1. Al (Fm-3m), Al-site Sb at the (111) ISF: PBEsol on rescaled r2SCAN geometries (VASP) (remark: not checked against measurements) segregation energy at the site closest to the fault plane (negative = bound) -0.120 eV
2. Ag (Fm-3m), Ag-site Rh at the (111) ISF: RPBE on r2SCAN geometries (remark: not checked against measurements) segregation energy at the site closest to the fault plane (negative = bound) 0.030 eV, segregation energy at the lowest-energy site near the fault (negative = bound) 0.000 eV
3. AlSb (F-43m), Al-site Ca at the (111) ISF, q = -1: r2SCAN (VASP) (remark: not checked against measurements; uncertain by about 0.005 eV from the potential step across the fault) dopant segregation energy at the site closest to the fault plane, taken from the side of the polar fault with the lower dopant energy, negative values meaning segregation is favored -0.129 eV
4. SiC (P63mc), In substituting for Si at the (0001) triple Shockley-type stacking fault, (5,3) in Zhdanov notation,, 4H polytype, Zhdanov notation read towards the Si face, charge state -1: PBEsol on rescaled r2SCAN geometries (VASP) (remark: not checked against measurements; uncertain by about 0.01 eV from the potential step across the fault) segregation energy (on the site nearest the fault plane, negative if bound, from the bulk's hexagonal site, from the side of the polar fault on which the guest's energy is lower) 0.140 eV, segregation energy (on the lowest site near the fault, negative if bound, from the bulk's hexagonal site, from the side of the polar fault on which the guest's energy is lower) 0.059 eV